Relaxed structures from a DFT study of W on Si's site at the Si core of the basal 30° Shockley partial in SiC (P63mc)

They can include metastable forms and reference structures, such as a clean host or a free molecule. Learned potentials proposed many of the starting structures, and made any amorphous part.

The defect in the perfect supercell (C448Si447W, charge -2, net moment 3.5 μB), relaxed in r2SCAN:
896
Lattice="18.6574 -20.1532 -1.5388 18.6574 20.1532 1.5388 0 0 12.3107" pbc="T T T"
Si 18.658 -20.129 -1.537
Si 17.769 -17.628 0
C 17.766 -15.73 -0.001
Si 15.991 -15.113 -0.001
Si 21.323 -15.113 -0.001
C 15.991 -13.223 0
C 21.323 -13.222 0
Si 14.215 -12.595 0
Si 19.546 -12.594 0
Si 24.877 -12.595 0
C 14.216 -10.7 0.002
C 19.547 -10.698 0.002
C 24.877 -10.7 0.001
Si 10.662 -10.078 0.001
Si 15.993 -10.076 0.001
Si 21.324 -10.076 0.001
Si 26.654 -10.077 0.001
C 10.663 -8.19 0.001
C 15.992 -8.188 0.001
C 21.323 -8.188 0
C 26.653 -8.189 0
Si 7.108 -7.56 0
Si 12.438 -7.558 0
Si 17.769 -7.558 0
Si 23.1 -7.558 0
Si 28.43 -7.558 0
C 7.114 -5.667 -0.002
C 12.44 -5.664 -0.001
C 17.768 -5.663 -0.002
C 23.098 -5.663 -0.002
C 28.427 -5.664 -0.001
Si 5.331 -5.045 0.003
Si 10.662 -5.04 -0.001
Si 15.992 -5.039 -0.001
Si 21.322 -5.039 -0.001
Si 26.652 -5.04 -0.001
Si 31.984 -5.04 -0.002
C 5.366 -3.155 -0.013
C 10.667 -3.151 0
C 15.993 -3.151 0
C 21.322 -3.151 0
C 26.65 -3.151 0
C 31.977 -3.151 -0.001
Si 3.595 -2.518 -0.006
Si 8.889 -2.521 0
Si 14.216 -2.521 0.001
Si 19.546 -2.52 0
Si 24.875 -2.52 0
Si 30.205 -2.521 0
C 3.56 -0.62 0.001
C 8.888 -0.625 0.001
C 14.217 -0.626 0.002
C 19.547 -0.626 0.002
C 24.876 -0.626 0.001
C 30.205 -0.625 0.001
C 35.534 -0.619 -0.003
Si 5.332 0 0.001
Si 10.663 -0.002 0.001
Si 15.993 -0.002 0.002
Si 21.323 -0.002 0.001
Si 26.653 -0.002 0.001
Si 31.985 -0.002 0.001
C 18.573 16.955 1.4
Si 18.658 -20.129 1.539
Si 20.433 -17.629 1.538
C 15.102 -15.736 1.538
C 20.434 -15.731 1.538
Si 18.655 -15.112 1.539
C 13.326 -13.226 1.539
C 18.657 -13.222 1.539
C 23.989 -13.223 1.54
Si 16.88 -12.594 1.539
Si 22.211 -12.594 1.539
C 11.551 -10.702 1.54
C 16.881 -10.699 1.541
C 22.212 -10.699 1.541
Si 13.327 -10.077 1.54
Si 18.658 -10.076 1.54
Si 23.989 -10.077 1.54
C 7.998 -8.192 1.539
C 13.328 -8.188 1.539
C 18.657 -8.187 1.539
C 23.988 -8.188 1.539
C 29.318 -8.19 1.539
Si 9.773 -7.559 1.539
Si 15.104 -7.557 1.539
Si 20.434 -7.557 1.539
Si 25.765 -7.558 1.539
C 9.777 -5.665 1.538
C 15.104 -5.663 1.538
C 20.433 -5.663 1.537
C 25.762 -5.663 1.537
C 31.093 -5.664 1.537
Si 7.998 -5.041 1.539
Si 13.327 -5.04 1.538
Si 18.657 -5.039 1.538
Si 23.987 -5.039 1.537
Si 29.318 -5.04 1.537
C 8.006 -3.152 1.539
C 13.33 -3.151 1.539
C 18.658 -3.151 1.539
C 23.986 -3.151 1.539
C 29.314 -3.151 1.538
Si 6.227 -2.521 1.54
Si 11.552 -2.521 1.54
Si 16.881 -2.52 1.539
Si 22.211 -2.52 1.539
Si 27.54 -2.52 1.539
Si 32.872 -2.52 1.538
C 6.224 -0.624 1.54
C 11.553 -0.626 1.541
C 16.882 -0.626 1.541
C 22.211 -0.626 1.54
C 27.541 -0.626 1.54
C 32.871 -0.623 1.54
C 0.889 -0.471 1.541
Si 2.665 0.023 1.541
Si 7.997 -0.002 1.54
Si 13.328 -0.002 1.541
Si 18.658 -0.002 1.54
Si 23.988 -0.002 1.54
Si 29.319 -0.002 1.54
Si 34.654 0 1.54
C 2.682 1.916 1.539
C 7.999 1.889 1.539
C 13.328 1.886 1.54
C 18.658 1.886 1.539
C 23.988 1.886 1.539
C 29.318 1.887 1.539
C 34.648 1.893 1.539
Si 4.448 2.531 1.539
Si 9.773 2.518 1.539
Si 15.104 2.517 1.539
Si 20.434 2.517 1.539
Si 25.765 2.518 1.539
Si 31.096 2.518 1.539
C 4.448 4.425 1.538
C 9.773 4.413 1.538
C 15.103 4.411 1.538
C 20.433 4.411 1.537
C 25.764 4.412 1.537
C 31.094 4.414 1.538
Si 7.996 5.037 1.538
Si 13.326 5.035 1.538
Si 18.657 5.035 1.538
Si 23.987 5.036 1.537
Si 29.318 5.037 1.538
C 7.996 6.927 1.539
C 13.326 6.923 1.539
C 18.657 6.922 1.539
C 23.988 6.923 1.538
C 29.318 6.925 1.539
Si 11.55 7.556 1.539
Si 16.881 7.555 1.539
Si 22.211 7.555 1.539
Si 27.542 7.556 1.539
C 16.88 9.446 1.54
C 22.213 9.447 1.54
C 11.549 9.45 1.54
C 27.543 9.45 1.54
Si 13.327 10.074 1.54
Si 18.658 10.074 1.54
Si 23.989 10.073 1.538
C 13.325 11.962 1.539
C 18.656 11.957 1.538
C 23.991 11.956 1.536
Si 15.105 12.593 1.539
Si 20.436 12.593 1.536
C 15.1 14.488 1.537
C 20.439 14.475 1.528
Si 18.662 15.111 1.549
Si 16.853 17.637 1.509
C 18.648 -18.236 1.553
Si 17.765 -17.622 3.083
C 17.764 -15.727 3.081
Si 15.989 -15.112 3.078
Si 21.321 -15.114 3.077
C 15.99 -13.222 3.078
C 21.323 -13.223 3.078
Si 14.214 -12.594 3.078
Si 19.546 -12.594 3.078
Si 24.877 -12.595 3.079
C 14.216 -10.7 3.079
C 19.547 -10.698 3.079
C 24.877 -10.7 3.079
Si 10.662 -10.078 3.079
Si 15.993 -10.076 3.079
Si 21.324 -10.076 3.079
Si 26.654 -10.077 3.079
C 10.663 -8.19 3.078
C 15.993 -8.188 3.078
C 21.323 -8.188 3.078
C 26.653 -8.189 3.078
Si 7.108 -7.56 3.078
Si 12.438 -7.558 3.078
Si 17.769 -7.557 3.078
Si 23.1 -7.558 3.077
Si 28.43 -7.558 3.077
C 7.114 -5.667 3.078
C 12.44 -5.664 3.077
C 17.769 -5.663 3.076
C 23.098 -5.663 3.076
C 28.427 -5.664 3.076
Si 5.332 -5.045 3.073
Si 10.662 -5.04 3.077
Si 15.992 -5.039 3.077
Si 21.322 -5.039 3.076
Si 26.652 -5.04 3.076
Si 31.984 -5.04 3.077
C 5.366 -3.154 3.092
C 10.667 -3.151 3.079
C 15.993 -3.151 3.078
C 21.322 -3.151 3.077
C 26.65 -3.151 3.077
C 31.977 -3.151 3.078
Si 3.593 -2.517 3.085
Si 8.889 -2.522 3.079
Si 14.216 -2.52 3.079
Si 19.546 -2.52 3.078
Si 24.875 -2.52 3.077
Si 30.205 -2.52 3.077
C 3.561 -0.619 3.079
C 8.888 -0.625 3.08
C 14.217 -0.626 3.08
C 19.547 -0.626 3.079
C 24.876 -0.626 3.079
C 30.205 -0.625 3.079
C 35.535 -0.62 3.082
Si 5.332 0 3.079
Si 10.663 -0.002 3.079
Si 15.993 -0.002 3.079
Si 21.323 -0.002 3.079
Si 26.653 -0.002 3.079
Si 31.985 -0.002 3.079
C 5.335 1.893 3.078
C 10.663 1.887 3.078
C 15.993 1.886 3.078
C 21.323 1.886 3.078
C 26.653 1.887 3.078
C 31.983 1.889 3.078
Si 7.109 2.519 3.079
Si 12.438 2.517 3.078
Si 17.769 2.517 3.078
Si 23.1 2.517 3.077
Si 28.43 2.517 3.077
Si 33.762 2.52 3.078
C 7.109 4.415 3.077
C 12.438 4.412 3.077
C 17.768 4.41 3.076
C 23.099 4.411 3.076
C 28.429 4.413 3.076
Si 5.332 5.041 3.077
Si 10.661 5.037 3.077
Si 15.991 5.035 3.077
Si 21.322 5.036 3.076
Si 26.653 5.036 3.076
Si 31.983 5.038 3.077
C 10.661 6.925 3.078
C 15.991 6.922 3.078
C 21.323 6.922 3.078
C 26.653 6.924 3.078
Si 8.884 7.557 3.078
Si 14.214 7.555 3.078
Si 19.546 7.555 3.078
Si 24.876 7.555 3.078
Si 30.207 7.557 3.078
C 14.213 9.447 3.079
C 19.547 9.446 3.079
C 24.878 9.448 3.079
C 8.884 9.451 3.079
Si 10.662 10.075 3.079
Si 15.991 10.072 3.078
Si 21.323 10.075 3.079
Si 26.653 10.075 3.079
C 15.988 11.954 3.077
C 21.325 11.958 3.078
Si 12.438 12.595 3.077
Si 17.765 12.592 3.078
Si 23.106 12.59 3.078
C 17.755 14.475 3.076
C 23.112 14.466 3.077
Si 15.995 15.113 3.077
Si 21.309 15.112 3.077
C 15.99 17.006 3.077
C 21.486 16.956 3.079
W 19.546 17.587 3.074
C 18.655 -18.259 4.618
Si 20.433 -17.633 4.616
C 15.1 -15.737 4.616
C 20.432 -15.736 4.615
Si 18.655 -15.111 4.617
C 13.326 -13.226 4.617
C 18.658 -13.221 4.618
C 23.988 -13.226 4.617
Si 16.88 -12.594 4.617
Si 22.211 -12.595 4.617
C 11.551 -10.702 4.618
C 16.881 -10.699 4.618
C 22.212 -10.699 4.618
Si 13.327 -10.077 4.618
Si 18.658 -10.076 4.618
Si 23.988 -10.077 4.618
C 7.998 -8.191 4.618
C 13.328 -8.188 4.617
C 18.658 -8.187 4.617
C 23.987 -8.188 4.617
C 29.317 -8.19 4.616
Si 9.773 -7.558 4.617
Si 15.104 -7.557 4.617
Si 20.434 -7.557 4.616
Si 25.764 -7.558 4.616
C 9.777 -5.664 4.617
C 15.104 -5.663 4.615
C 20.433 -5.663 4.615
C 25.762 -5.664 4.614
C 31.091 -5.665 4.615
Si 7.998 -5.04 4.616
Si 13.327 -5.04 4.616
Si 18.657 -5.039 4.615
Si 23.987 -5.039 4.615
Si 29.317 -5.04 4.615
C 8.01 -3.151 4.622
C 13.33 -3.151 4.617
C 18.658 -3.151 4.617
C 23.986 -3.151 4.616
C 29.313 -3.151 4.616
Si 6.234 -2.522 4.623
Si 11.553 -2.52 4.618
Si 16.882 -2.52 4.617
Si 22.211 -2.52 4.616
Si 27.54 -2.52 4.616
Si 32.859 -2.522 4.624
C 0.887 -0.619 4.62
C 6.225 -0.624 4.619
C 11.553 -0.625 4.618
C 16.882 -0.626 4.618
C 22.211 -0.626 4.618
C 27.54 -0.625 4.618
C 32.868 -0.625 4.619
Si 2.664 -0.001 4.614
Si 7.998 -0.002 4.619
Si 13.328 -0.002 4.618
Si 18.658 -0.002 4.618
Si 23.988 -0.002 4.618
Si 29.318 -0.002 4.617
Si 34.649 0 4.618
C 2.665 1.893 4.617
C 7.999 1.888 4.618
C 13.328 1.886 4.617
C 18.658 1.886 4.617
C 23.988 1.886 4.617
C 29.317 1.887 4.617
C 34.646 1.893 4.619
Si 4.441 2.52 4.616
Si 9.774 2.518 4.617
Si 15.104 2.517 4.617
Si 20.434 2.517 4.617
Si 25.765 2.518 4.616
Si 31.095 2.518 4.616
C 4.442 4.417 4.615
C 9.773 4.413 4.616
C 15.103 4.411 4.615
C 20.433 4.411 4.615
C 25.764 4.412 4.615
C 31.093 4.414 4.615
Si 7.996 5.037 4.616
Si 13.326 5.035 4.616
Si 18.657 5.035 4.615
Si 23.987 5.036 4.615
Si 29.318 5.037 4.615
C 7.996 6.927 4.617
C 13.326 6.923 4.617
C 18.657 6.922 4.616
C 23.988 6.923 4.617
C 29.318 6.926 4.617
Si 11.55 7.556 4.617
Si 16.881 7.555 4.617
Si 22.211 7.555 4.617
Si 27.542 7.556 4.617
C 16.88 9.446 4.617
C 22.213 9.446 4.618
C 11.549 9.45 4.618
C 27.543 9.45 4.618
Si 13.327 10.074 4.617
Si 18.658 10.074 4.617
Si 23.989 10.072 4.619
C 13.325 11.962 4.616
C 18.656 11.957 4.618
C 23.991 11.956 4.62
Si 15.105 12.593 4.616
Si 20.436 12.593 4.62
C 15.1 14.488 4.615
C 20.439 14.476 4.625
Si 18.662 15.111 4.604
Si 16.854 17.636 4.646
C 18.577 16.957 4.751
Si 17.768 -17.632 6.155
C 17.766 -15.735 6.154
Si 15.99 -15.114 6.154
Si 21.321 -15.115 6.154
C 15.991 -13.224 6.155
C 21.323 -13.224 6.155
Si 14.215 -12.595 6.156
Si 19.546 -12.593 6.156
Si 24.876 -12.596 6.155
C 14.216 -10.7 6.157
C 19.547 -10.698 6.157
C 24.877 -10.701 6.157
Si 10.662 -10.078 6.157
Si 15.993 -10.076 6.157
Si 21.324 -10.076 6.157
Si 26.654 -10.078 6.156
C 10.663 -8.19 6.156
C 15.993 -8.188 6.156
C 21.323 -8.187 6.156
C 26.652 -8.189 6.155
Si 7.107 -7.558 6.156
Si 12.439 -7.558 6.156
Si 17.769 -7.557 6.155
Si 23.099 -7.558 6.155
Si 28.43 -7.559 6.155
C 7.109 -5.664 6.155
C 12.44 -5.663 6.155
C 17.769 -5.663 6.154
C 23.098 -5.663 6.153
C 28.426 -5.664 6.153
Si 5.329 -5.039 6.153
Si 10.663 -5.04 6.155
Si 15.992 -5.039 6.154
Si 21.322 -5.039 6.154
Si 26.651 -5.04 6.154
Si 31.98 -5.041 6.155
C 10.668 -3.151 6.158
C 15.994 -3.151 6.156
C 21.322 -3.151 6.155
C 26.649 -3.151 6.154
C 31.969 -3.152 6.159
C 5.336 -3.15 6.157
Si 3.554 -2.52 6.154
Si 8.891 -2.521 6.158
Si 14.217 -2.52 6.156
Si 19.546 -2.52 6.156
Si 24.875 -2.52 6.155
Si 30.2 -2.521 6.157
C 3.556 -0.623 6.156
C 8.889 -0.625 6.158
C 14.218 -0.626 6.157
C 19.547 -0.626 6.157
C 24.875 -0.626 6.157
C 30.203 -0.625 6.157
C 35.536 -0.624 6.157
Si 0 0.001 6.155
Si 5.331 -0.002 6.156
Si 10.664 -0.002 6.157
Si 15.993 -0.002 6.157
Si 21.323 -0.002 6.157
Si 26.653 -0.002 6.156
Si 31.983 -0.002 6.157
C 5.332 1.889 6.156
C 10.663 1.887 6.156
C 15.993 1.886 6.156
C 21.323 1.886 6.155
C 26.652 1.887 6.155
C 31.981 1.889 6.156
Si 7.107 2.518 6.156
Si 12.439 2.517 6.156
Si 17.769 2.517 6.155
Si 23.1 2.517 6.155
Si 28.43 2.518 6.155
Si 33.759 2.519 6.156
C 7.107 4.414 6.154
C 12.438 4.412 6.154
C 17.768 4.41 6.154
C 23.099 4.411 6.154
C 28.428 4.413 6.154
Si 5.329 5.037 6.154
Si 10.661 5.036 6.155
Si 15.991 5.036 6.154
Si 21.322 5.036 6.154
Si 26.652 5.036 6.154
Si 31.982 5.038 6.155
C 10.661 6.925 6.155
C 15.991 6.922 6.155
C 21.323 6.922 6.155
C 26.653 6.924 6.155
Si 8.884 7.557 6.156
Si 14.214 7.555 6.155
Si 19.546 7.555 6.155
Si 24.877 7.555 6.156
Si 30.207 7.557 6.156
C 14.214 9.447 6.156
C 19.547 9.446 6.157
C 24.878 9.448 6.158
C 8.885 9.451 6.157
Si 10.662 10.075 6.156
Si 15.991 10.072 6.156
Si 21.324 10.072 6.157
Si 26.654 10.075 6.157
C 15.987 11.955 6.156
C 21.325 11.955 6.158
Si 12.438 12.594 6.155
Si 17.766 12.589 6.16
Si 23.098 12.594 6.155
C 17.761 14.465 6.162
C 23.101 14.488 6.154
Si 15.993 15.107 6.156
Si 21.319 15.114 6.151
C 15.961 16.998 6.173
C 21.323 17.006 6.154
Si 19.532 17.637 6.185
C 18.654 -18.259 7.693
Si 20.433 -17.634 7.695
C 15.1 -15.737 7.692
C 20.432 -15.736 7.693
Si 18.655 -15.111 7.692
C 13.326 -13.226 7.694
C 18.658 -13.222 7.693
C 23.988 -13.226 7.694
Si 16.88 -12.594 7.694
Si 22.211 -12.595 7.694
C 11.551 -10.702 7.696
C 16.881 -10.699 7.696
C 22.212 -10.699 7.695
Si 13.327 -10.077 7.696
Si 18.658 -10.076 7.696
Si 23.988 -10.077 7.695
C 7.997 -8.19 7.695
C 13.328 -8.189 7.695
C 18.658 -8.187 7.694
C 23.988 -8.188 7.694
C 29.316 -8.19 7.694
Si 9.773 -7.558 7.695
Si 15.104 -7.557 7.694
Si 20.434 -7.557 7.694
Si 25.764 -7.558 7.694
C 9.775 -5.664 7.693
C 15.105 -5.663 7.693
C 20.433 -5.663 7.692
C 25.762 -5.663 7.692
C 31.088 -5.666 7.693
Si 7.996 -5.039 7.694
Si 13.328 -5.04 7.693
Si 18.657 -5.039 7.693
Si 23.987 -5.039 7.693
Si 29.315 -5.04 7.693
C 8.001 -3.15 7.695
C 13.331 -3.151 7.695
C 18.658 -3.151 7.694
C 23.986 -3.151 7.694
C 29.308 -3.152 7.694
Si 6.22 -2.52 7.694
Si 11.555 -2.52 7.695
Si 16.882 -2.52 7.695
Si 22.211 -2.52 7.694
Si 27.537 -2.52 7.694
Si 32.866 -2.522 7.694
C 0.888 -0.624 7.695
C 6.222 -0.624 7.696
C 11.554 -0.625 7.696
C 16.882 -0.626 7.696
C 22.211 -0.626 7.696
C 27.539 -0.626 7.695
C 32.869 -0.625 7.695
Si 2.665 -0.002 7.695
Si 7.997 -0.002 7.695
Si 13.329 -0.002 7.696
Si 18.658 -0.002 7.696
Si 23.988 -0.002 7.695
Si 29.317 -0.001 7.695
Si 34.649 -0.002 7.695
C 2.665 1.89 7.694
C 7.997 1.888 7.695
C 13.328 1.886 7.695
C 18.658 1.886 7.695
C 23.988 1.886 7.694
C 29.316 1.888 7.694
C 34.647 1.89 7.694
Si 4.441 2.518 7.694
Si 9.773 2.518 7.695
Si 15.104 2.517 7.694
Si 20.434 2.517 7.694
Si 25.765 2.518 7.694
Si 31.094 2.519 7.694
C 4.441 4.415 7.693
C 9.773 4.413 7.693
C 15.103 4.411 7.693
C 20.433 4.41 7.692
C 25.764 4.412 7.693
C 31.093 4.414 7.693
Si 7.995 5.037 7.693
Si 13.326 5.036 7.693
Si 18.657 5.035 7.693
Si 23.987 5.036 7.693
Si 29.317 5.037 7.693
C 7.996 6.926 7.694
C 13.326 6.923 7.694
C 18.657 6.921 7.694
C 23.988 6.923 7.694
C 29.318 6.926 7.694
Si 11.55 7.556 7.694
Si 16.881 7.555 7.694
Si 22.211 7.555 7.695
Si 27.542 7.557 7.695
C 11.549 9.45 7.696
C 16.881 9.446 7.695
C 22.213 9.447 7.696
C 27.543 9.45 7.696
Si 13.327 10.074 7.695
Si 18.66 10.072 7.696
Si 23.989 10.075 7.695
C 13.324 11.961 7.694
C 18.659 11.954 7.697
C 23.989 11.962 7.695
Si 15.103 12.592 7.694
Si 20.434 12.594 7.693
C 15.096 14.485 7.695
C 20.432 14.488 7.693
Si 18.651 15.108 7.69
C 18.651 16.998 7.716
Si 16.876 17.631 7.696
Si 17.765 -17.622 9.228
C 17.764 -15.727 9.227
Si 15.989 -15.112 9.23
Si 21.321 -15.113 9.232
C 15.99 -13.222 9.233
C 21.323 -13.223 9.232
Si 14.214 -12.594 9.233
Si 19.546 -12.593 9.233
Si 24.877 -12.595 9.233
C 14.216 -10.7 9.235
C 19.547 -10.698 9.235
C 24.877 -10.7 9.234
Si 10.662 -10.078 9.234
Si 15.993 -10.076 9.235
Si 21.324 -10.076 9.234
Si 26.654 -10.077 9.234
C 10.663 -8.19 9.233
C 15.993 -8.188 9.234
C 21.323 -8.188 9.233
C 26.652 -8.189 9.233
Si 7.107 -7.558 9.233
Si 12.439 -7.558 9.233
Si 17.769 -7.557 9.233
Si 23.1 -7.558 9.233
Si 28.43 -7.559 9.233
C 7.109 -5.664 9.232
C 12.44 -5.664 9.232
C 17.769 -5.663 9.232
C 23.098 -5.663 9.231
C 28.426 -5.664 9.232
Si 5.329 -5.039 9.234
Si 10.663 -5.04 9.232
Si 15.992 -5.039 9.232
Si 21.322 -5.039 9.232
Si 26.651 -5.04 9.232
Si 31.98 -5.041 9.231
C 10.668 -3.151 9.232
C 15.994 -3.151 9.233
C 21.322 -3.151 9.233
C 26.649 -3.151 9.233
C 31.968 -3.152 9.228
C 5.335 -3.15 9.232
Si 3.553 -2.519 9.235
Si 8.891 -2.521 9.231
Si 14.217 -2.52 9.234
Si 19.546 -2.52 9.233
Si 24.875 -2.52 9.233
Si 30.2 -2.521 9.231
C 3.556 -0.622 9.235
C 8.889 -0.625 9.234
C 14.218 -0.626 9.235
C 19.547 -0.626 9.235
C 24.875 -0.626 9.235
C 30.203 -0.625 9.233
C 35.536 -0.624 9.233
Si 0 0.001 9.234
Si 5.331 -0.002 9.235
Si 10.664 -0.002 9.234
Si 15.994 -0.002 9.235
Si 21.323 -0.002 9.235
Si 26.653 -0.002 9.234
Si 31.982 -0.002 9.233
C 5.332 1.889 9.233
C 10.663 1.887 9.233
C 15.993 1.886 9.233
C 21.323 1.886 9.233
C 26.652 1.887 9.233
C 31.981 1.889 9.232
Si 7.107 2.518 9.233
Si 12.439 2.517 9.233
Si 17.769 2.517 9.233
Si 23.1 2.517 9.233
Si 28.43 2.518 9.233
Si 33.759 2.52 9.232
C 7.107 4.414 9.232
C 12.438 4.412 9.232
C 17.768 4.41 9.232
C 23.099 4.411 9.231
C 28.429 4.413 9.232
Si 5.329 5.037 9.232
Si 10.661 5.036 9.232
Si 15.991 5.036 9.232
Si 21.322 5.035 9.232
Si 26.652 5.037 9.232
Si 31.982 5.038 9.232
C 10.661 6.925 9.233
C 15.991 6.922 9.233
C 21.323 6.921 9.233
C 26.653 6.924 9.233
Si 8.884 7.557 9.233
Si 14.215 7.555 9.233
Si 19.546 7.554 9.233
Si 24.876 7.556 9.233
Si 30.207 7.557 9.233
C 14.215 9.448 9.234
C 19.548 9.444 9.234
C 24.878 9.449 9.234
C 8.884 9.451 9.234
Si 10.661 10.075 9.234
Si 15.993 10.073 9.234
Si 21.324 10.075 9.234
Si 26.654 10.076 9.234
C 15.99 11.958 9.233
C 21.324 11.961 9.233
Si 12.437 12.594 9.233
Si 17.769 12.592 9.233
Si 23.099 12.596 9.233
C 17.764 14.482 9.232
C 23.099 14.49 9.232
Si 15.989 15.109 9.232
Si 21.318 15.115 9.232
C 15.982 17 9.232
C 21.324 17.004 9.233
Si 19.543 17.63 9.233
C 18.651 16.997 10.749
C 18.648 -18.236 10.758
Si 20.433 -17.628 10.773
C 15.102 -15.736 10.77
C 20.434 -15.731 10.77
Si 18.655 -15.112 10.77
C 13.326 -13.226 10.772
C 18.657 -13.222 10.772
C 23.989 -13.223 10.771
Si 16.88 -12.594 10.772
Si 22.211 -12.594 10.772
C 11.551 -10.702 10.773
C 16.881 -10.699 10.774
C 22.212 -10.699 10.773
Si 13.327 -10.077 10.773
Si 18.658 -10.076 10.773
Si 23.988 -10.077 10.773
C 7.998 -8.191 10.772
C 13.328 -8.188 10.772
C 18.658 -8.187 10.772
C 23.987 -8.188 10.772
C 29.317 -8.19 10.772
Si 9.773 -7.558 10.772
Si 15.104 -7.557 10.772
Si 20.434 -7.557 10.772
Si 25.764 -7.558 10.772
C 9.777 -5.664 10.77
C 15.104 -5.663 10.771
C 20.433 -5.663 10.77
C 25.762 -5.664 10.77
C 31.091 -5.665 10.77
Si 7.998 -5.04 10.771
Si 13.327 -5.04 10.771
Si 18.657 -5.039 10.771
Si 23.987 -5.039 10.77
Si 29.317 -5.04 10.771
C 8.01 -3.151 10.767
C 13.33 -3.151 10.772
C 18.658 -3.151 10.772
C 23.986 -3.151 10.772
C 29.313 -3.151 10.772
Si 6.234 -2.522 10.766
Si 11.553 -2.52 10.772
Si 16.882 -2.52 10.773
Si 22.211 -2.52 10.772
Si 27.54 -2.52 10.772
Si 32.858 -2.523 10.764
C 0.887 -0.619 10.771
C 6.225 -0.624 10.772
C 11.553 -0.625 10.774
C 16.882 -0.626 10.774
C 22.211 -0.626 10.774
C 27.54 -0.625 10.773
C 32.868 -0.625 10.771
Si 2.664 -0.001 10.777
Si 7.998 -0.002 10.773
Si 13.328 -0.002 10.773
Si 18.658 -0.002 10.774
Si 23.988 -0.002 10.773
Si 29.318 -0.002 10.773
Si 34.649 0.001 10.772
C 2.665 1.893 10.772
C 7.999 1.888 10.772
C 13.328 1.886 10.772
C 18.658 1.886 10.772
C 23.988 1.886 10.772
C 29.317 1.887 10.772
C 34.646 1.893 10.769
Si 4.441 2.52 10.773
Si 9.774 2.518 10.772
Si 15.104 2.517 10.772
Si 20.434 2.517 10.772
Si 25.765 2.518 10.772
Si 31.095 2.518 10.772
C 4.442 4.417 10.771
C 9.773 4.413 10.771
C 15.103 4.411 10.77
C 20.433 4.41 10.77
C 25.764 4.412 10.77
C 31.094 4.414 10.77
Si 7.996 5.037 10.771
Si 13.326 5.036 10.771
Si 18.657 5.035 10.771
Si 23.987 5.036 10.77
Si 29.318 5.037 10.771
C 7.996 6.927 10.772
C 13.326 6.923 10.772
C 18.657 6.921 10.772
C 23.988 6.923 10.771
C 29.318 6.926 10.772
Si 11.55 7.556 10.772
Si 16.881 7.555 10.772
Si 22.211 7.555 10.771
Si 27.542 7.556 10.772
C 11.549 9.45 10.773
C 16.881 9.446 10.773
C 22.213 9.447 10.772
C 27.544 9.45 10.773
Si 13.327 10.074 10.773
Si 18.66 10.072 10.772
Si 23.989 10.075 10.773
C 13.324 11.961 10.771
C 18.659 11.954 10.77
C 23.989 11.962 10.772
Si 15.103 12.592 10.771
Si 20.434 12.594 10.773
C 15.095 14.484 10.769
C 20.433 14.488 10.771
Si 18.651 15.107 10.774
Si 16.875 17.63 10.769
C 5.335 1.892 12.311
C 10.663 1.887 12.311
C 15.993 1.886 12.311
C 21.323 1.886 12.311
C 26.653 1.887 12.311
C 31.983 1.889 12.31
Si 7.109 2.519 12.31
Si 12.439 2.517 12.311
Si 17.769 2.517 12.311
Si 23.1 2.517 12.311
Si 28.43 2.518 12.31
Si 33.762 2.519 12.31
C 7.109 4.415 12.309
C 12.438 4.412 12.309
C 17.768 4.41 12.309
C 23.099 4.411 12.309
C 28.429 4.413 12.309
Si 5.332 5.041 12.309
Si 10.661 5.036 12.31
Si 15.991 5.035 12.309
Si 21.322 5.036 12.309
Si 26.653 5.036 12.309
Si 31.983 5.038 12.309
C 10.661 6.925 12.311
C 15.991 6.922 12.31
C 21.323 6.922 12.31
C 26.654 6.924 12.31
Si 8.884 7.557 12.311
Si 14.214 7.555 12.311
Si 19.546 7.555 12.311
Si 24.877 7.555 12.31
Si 30.207 7.557 12.311
C 14.214 9.447 12.312
C 19.547 9.446 12.312
C 24.879 9.448 12.311
C 8.884 9.451 12.312
Si 10.662 10.075 12.312
Si 15.991 10.072 12.312
Si 21.324 10.072 12.31
Si 26.654 10.075 12.312
C 15.987 11.955 12.31
C 21.325 11.955 12.308
Si 12.438 12.594 12.31
Si 17.766 12.589 12.306
Si 23.098 12.594 12.312
C 17.76 14.465 12.302
C 23.101 14.489 12.31
Si 15.993 15.107 12.307
Si 21.319 15.114 12.314
C 15.96 16.997 12.292
C 21.323 17.006 12.313
Si 19.531 17.637 12.278
